First-principles data

[r2SCAN+SOC] Sc₁₅Si₃₂W in P1: density of states N(E) averaged over approximately EF ± 0.4 eV = 0.340 states/eV per atom
[r2SCAN meta-GGA] NiRh₂Sc in P4/mmm, Ir-on-Rh substitution (Ir_Rh), 1 in 16: density of states N(E) averaged over approximately EF ± 0.4 eV = 0.982 states/eV per atom
[DFT (PBEsol)] Co₅Ti in Cm: density of states N(E) averaged over approximately EF ± 0.4 eV = 1.149 states/eV per atom, spin polarization around the Fermi energy = -24.27 %, largest local spin magnetic moment μ_spin = 1.271 Bohr magnetons
[DFT (PBEsol)] MoSi₄Ti₃ in Cmc2₁, neutral antisite Ti on the Mo sublattice (Ti_Mo), 32-atom cell: density of states N(E) averaged over approximately EF ± 0.4 eV = 0.540 states/eV per atom
[DFT (PBEsol)] CrTi2NbN4 in P2/m, Mo substituting for Nb, 1 in 4: density of states N(E) averaged over approximately EF ± 0.4 eV = 0.505 states/eV per atom, spin polarization around the Fermi energy = 2.59 %, net μ_spin per cell = 6.518 Bohr magnetons, largest local spin magnetic moment μ_spin = 1.677 Bohr magnetons
[HSE06 hybrid DFT] α′-Ag₃In, Bi-on-Ag substitution (Bi_Ag), 1 in 24 (remark: doubtful): density of states N(E) averaged over approximately EF ± 0.4 eV = 0.262 states/eV per atom
[vdW-DF3-opt2] In₂IrMg₄Ni in P6̄m2, Al-on-Mg substitution (Al_Mg) (next to 3 In, 3 Ir, 4 Mg and 1 Ni), 25% Al: density of states N(E) averaged over approximately EF ± 0.4 eV = 0.387 states/eV per atom
[v2-sregTM] IrPtSn₄ in P4/mmm, Cu-on-Ir substitution (Cu_Ir), 1 in 4 (remark: doubtful): density of states N(E) averaged over approximately EF ± 0.4 eV = 0.333 states/eV per atom
[r2SCAN+SOC] C₄HfTa₃ in I4/mmm, vanadium-on-Ta substitution (site 1 of 2), 1 in 12: density of states N(E) averaged over approximately EF ± 0.4 eV = 0.293 states/eV per atom
[DFT (PBEsol)] IrBiO4 in P-1, neutral Ir-on-Bi antisite, 36-atom cell: density of states N(E) averaged over approximately EF ± 0.4 eV = 0.533 states/eV per atom
[WC] AgIn₂NiPd in P3m1, Zn-on-Pd substitution (Zn_Pd) (next to 6 Ag, 2 In and 3 Ni), 1 in 6: density of states N(E) averaged over approximately EF ± 0.4 eV = 0.494 states/eV per atom
[r2SCAN meta-GGA] Al₅In in P4/mmm, neutral antisite In on the Al sublattice (In_Al) (site 2 of 3), 54-atom cell (remark: doubtful): density of states N(E) averaged over approximately EF ± 0.4 eV = 0.366 states/eV per atom
[r2SCAN+SOC] Nb₂P₄TaW in Pmm2, Ti-on-Nb substitution (Ti_Nb) (site 2 of 2), 1 in 8: density of states N(E) averaged over approximately EF ± 0.4 eV = 0.304 states/eV per atom
[r2SCAN meta-GGA] Al₂MnSi in P6₃/mmc, Sn-on-Al substitution (Sn_Al), 1 in 16: density of states N(E) averaged over approximately EF ± 0.4 eV = 0.410 states/eV per atom
[DFT (PBEsol)] tI32-BaGe₃: density of states N(E) averaged over approximately EF ± 0.4 eV = 0.401 states/eV per atom
[HSE06 hybrid DFT] theta-TaN in P-6m2, H substituting for N, 5.56% H: density of states N(E) averaged over approximately EF ± 0.4 eV = 0.171 states/eV per atom